With DFT-PBEsol, we obtain for the (1 1 1) facet of elemental iron (Fe) (space group Fm3̄m) (slab thickness = 3.9 Å) a mean distance to the nearest neighbour of 2.291 Å, a distance between the film's outermost nuclei of 1.822 Å and a shortest distance between two atoms of 2.291 Å.
Calculations on the SnCuO₂ (1 0 0) surface (space group P4/nmm) (slab thickness = 3.8 Å) with DFT-PBEsol yield a mean distance to the nearest neighbour of 2.000 Å, a distance between the film's outermost nuclei of 1.919 Å and a shortest distance between two atoms of 1.908 Å.
With DFT-PBE, we obtain for the TiMoN₂ (112̄0) surface (space group P6̄m2) (slab thickness = 7.2 Å) a mean distance to the nearest neighbour of 2.071 Å, a distance between the film's outermost nuclei of 5.654 Å and a shortest distance between two atoms of 1.979 Å.
With DFT-PBEsol, we obtain for the (100) surface of ZrCuSiAs (space group P4/nmm) (7.3 Å film) a mean distance to the nearest neighbour of 2.481 Å, a distance between the film's outermost nuclei of 5.965 Å and a shortest distance between two atoms of 2.370 Å.